{"compound": "ScTl2InBr6", "space_group": "R3, no. 146", "system": "neutral Sc-on-Tl antisite (site 2 of 2), 30-atom supercell", "method": "r2SCAN meta-GGA", "remark": "doubtful: the run may have ended in a false, metastable or unconverged electronic or spin state", "net spin moment of the cell [μB]": 2, "largest spin moment on one atom [μB]": 0.578}
{"compound": "YZn2Al2", "space_group": "I4/mmm, no. 139", "method": "HSE06 hybrid DFT", "bulk modulus [GPa]": 83}